First-principles data

| crystal | case | method | remark | result |
|---|---|---|---|---|
| Ta(110) (clean surface) | surface Ta atom (bonded to H and 10 Ta, and to C of the adsorbate; level with the adsorbate-free surface's top heavy atom; one of 3 alike) beside reacted GaMe3 (split into CH3Ga (on Ta) and 2 × CH3 (on Ta)), 0.81 nm⁻² coverage | r2SCAN+rVV10 | other products may be lower | bond length Ta-H 2.30 Å; shortest bond length Ta-Ta 2.78 Å; longest bond length Ta-Ta 3.28 Å; bond length Ta-C (to the adsorbate) 2.42 Å |
| TiN(111), with a full layer of O in the places of the next N, and H on one O in three | Ta atom (bonded to H and 5 Cl) of intact adsorbed TaCl5, coverage 1.08 per nm² | r2SCAN+rVV10 | an idealized termination; a bond of the surface opens | bond length Ta-H 1.81 Å; shortest bond length Ta-Cl 2.29 Å; longest bond length Ta-Cl 2.55 Å; height above the adsorbate-free surface's top heavy atom 3.6 Å |